Computed values

When Mo$_8$AgEu$_4$Cs$_3$O$_{32}$ (C2) is calculated with DFT-r2SCAN, the bulk elastic modulus is 33 GPa. When PtBaGe$_2$ (Cmcm) is calculated with DFT-r2SCAN, the bulk elastic modulus is 76 GPa. When Zr$_4$BiTe$_3$ (P-6m2) is calculated with DFT-r2SCAN, the bulk elastic modulus is 96 GPa. When AlGa$_{10}$ZnHf$_4$ (P4mm) is calculated with r2SCAN+rVV10, the bulk elastic modulus is 115 GPa. We ran DFT-r2SCAN on Fe$_6$MnSi (Cmmm) and found that its bulk elastic modulus is 163 GPa. When Sc5Pb3 (P63/mcm) is calculated with DFT-PBEsol, the bulk elastic modulus is 74 GPa. We ran DFT-r2SCAN on Ni$_2$Ca$_2$H$_5$ (P4/mmm) and found that its bulk elastic modulus is 89 GPa. When ordered Sr$_{0.8}$Ca$_{0.2}$O (R-3m) is calculated with DFT-r2SCAN, the bulk elastic modulus is 97 GPa. When LiBa2ScO4 (P4/mmm) is calculated with DFT-r2SCAN, the bulk elastic modulus is 80 GPa. We ran DFT-r2SCAN on Sn$_2$Th$_3$N$_2$ (C2/m) and found that its bulk elastic modulus is 86 GPa. When GaNi$_2$Ge$_3$ (C222$_1$) is calculated with DFT-r2SCAN, the bulk elastic modulus is 127 GPa. We ran r2SCAN+rVV10 on ScPd (Pm-3m) and found that its bulk elastic modulus is 126 GPa. We ran DFT-r2SCAN on Fe4Ni15Sn (P4/mmm) and found that its bulk elastic modulus is 203 GPa. When VSnO$_4$ (Cmmm) is calculated with DFT-r2SCAN, the bulk elastic modulus is 234 GPa. We ran r2SCAN+U on Fe$_8$AsO$_{32}$P$_7$ (P1) and found that its bulk elastic modulus is 7 GPa. We ran DFT-r2SCAN on monoclinic W$_3$Gd$_2$O$_{12}$ and found that its bulk elastic modulus is 76 GPa. We ran DFT-r2SCAN on NbRh4In3 (I4/mmm) and found that its bulk elastic modulus is 183 GPa. When Y2Ni2Cu (Immm) is calculated with DFT-r2SCAN, the bulk elastic modulus is 99 GPa. When Ga$_3$AsTeSe$_2$ (Cm) is calculated with r2SCAN+rVV10, the bulk elastic modulus is 45 GPa. We ran DFT-PBEsol on Cu$_4$La (I-4m2) and found that its bulk elastic modulus is 99 GPa. When La6Ge3N2 (I4/mmm) is calculated with DFT-r2SCAN, the bulk elastic modulus is 63 GPa. We ran DFT-r2SCAN on MnPaSi (Pnma) and found that its bulk elastic modulus is 102 GPa. When FeCo2B (Pnma) is calculated with DFT-r2SCAN, the bulk elastic modulus is 233 GPa. When MgCu$_2$SiS$_4$ (I-42m) is calculated with DFT-r2SCAN, the bulk elastic modulus is 81 GPa. When Hf$_6$InN$_3$ (P2$_1$/m) is calculated with DFT-r2SCAN, the bulk elastic modulus is 164 GPa. When Al$_4$CaS$_7$ (Pmn2$_1$) is calculated with DFT-r2SCAN, the bulk elastic modulus is 22 GPa. We ran DFT-r2SCAN on Ag$_2$BaO$_2$ (I4$_1$/amd) and found that its bulk elastic modulus is 67 GPa. When HgBaS$_2$ (Pmc2$_1$) is calculated with r2SCAN+rVV10, the bulk elastic modulus is 42 GPa. We ran DFT-r2SCAN on TlCu$_2$Gd$_2$ (P4/mbm) and found that its bulk elastic modulus is 73 GPa. When Mo$_2$Hf$_3$N$_3$ (I4/mmm) is calculated with DFT-r2SCAN, the bulk elastic modulus is 274 GPa. We ran r2SCAN+rVV10 on GaHf3N2 (P63/mmc) and found that its bulk elastic modulus is 202 GPa. We ran r2SCAN+rVV10 on MgK$_2$Br$_4$ (I4/mmm) and found that its bulk elastic modulus is 22 GPa.